orthorhombic ZrSnO4 [Pmn2_1], on the lattice of TiSnO4 by PBEsol → average nearest-neighbor distance 2.020 angstrom, mean Zr-site bond distance (CN = 6) 2.040 angstrom